C6Al2Cl10N2S4 (space group #2), -1% strain applied along the [001] axis / r2SCAN+D3(BJ) (remark: doubtful) / hole effective mass (harmonic mean over directions): 2.804 m_e
tetragonal bismuth ferrite, uniaxially strained by +3% along [100], zero transverse strain / SCAN / maximum spin magnetic moment on a single atom: 3.957 μ_B; vs observed: unstrained BiFeO3 (perovskite, R3c): ordered moment 3.7 μB (for Fe, neutron diffraction)
CdPb4Se5 (space group #139) / r2SCAN (remark: without LO-TO splitting) / highest optical phonon frequency at Γ: 176 1/cm
hexagonal FeGe (space group P6/mmm), +2.4% uniaxial strain along [11-20], other dimensions held / PBEsol (remark: doubtful) / energy difference ΔE with respect to the unstrained lattice: 7.007 meV per atom
Sc6Ru3Pd2 (space group #71) / LDA / DOS within ~0.4 eV of EF: 0.504 states/eV per atom
Co4Al3Si (space group R3) / HSE06 (remark: without LO-TO splitting) / highest optical phonon frequency at Γ: 440 1/cm
B4P3As (space group Amm2) / SevenNet-l3i5 (machine-learned potential) / GH: 64.81 GPa / aggregate Young's modulus Y (VRH): 167.0 GPa / Poisson's ratio (Hill): 0.288 / empirical Vickers hardness estimate: 9.787 GPa / longitudinal wave velocity of the polycrystalline aggregate: 7.825 km/s / polycrystalline transverse sound velocity: 4.269 km/s
CsVCl6 (space group #216) / B3PW91 / calculated direct band gap: 2.417 eV
PbSnTe2 (space group #123), (001) in-plane biaxial strain of -0.75% / r2SCAN / unit cell dimension c: 6.473 Å / ρ: 7.267 g cm⁻³ / average nearest-neighbor distance ⟨dNN⟩: 3.203 Å / min. Pb–1NN distance: 3.203 Å / longest Pb bond length in the first coordination shell: 3.236 Å / strain along the (001) plane normal: 0.037 %
PtNi7B4 (space group #35) / PET-OMat-S (machine-learned potential) / formation energy: -0.24 eV atom⁻¹
ZnTiO3 (space group R-3), R-3 order with 38% unlike pairs / HSE06 / total energy with respect to the R-3 configuration with 25% unlike-atom pairs: 31.38 meV per atom
In2Au2Al3Sb7 (space group R3m), on the lattice of In2Ga2Al3Sb7 / HSE06 / calculated electronic band gap: 0.00 eV
Fr2NiH4 (space group #139), under 4.5 GPa / HSE06 / photon energy at which the absorption coefficient reaches 10 μm⁻¹: 4.146 eV / 589 nm reflectivity: 9.718 % / optical constant n at 589 nm: 1.906 / optical constant k at λ = 589 nm: 0.000 / optical constant n at 193 nm: 1.652 / optical constant k at λ = 193 nm: 0.546
HgInAs (space group #12), -1.2% strain applied along the [001] axis / PBEsol / length of lattice vector a: 5.840 Å / unit-cell parameter b: 5.723 Å / unit cell dimension c: 8.757 Å / ρ: 9.260 g cm⁻³ / average nearest-neighbor distance ⟨dNN⟩: 2.783 Å / min. As–1NN distance: 2.630 Å
silver aluminium sulfide (space group #33), +1.5% strain applied along the [001] axis / r2SCAN+SOC (remark: doubtful) / hole effective mass (harmonic mean over directions): 1.100 m_e
CdHg3Zn3Te7 (space group #160) / PBEsol / formation energy: -0.26 eV atom⁻¹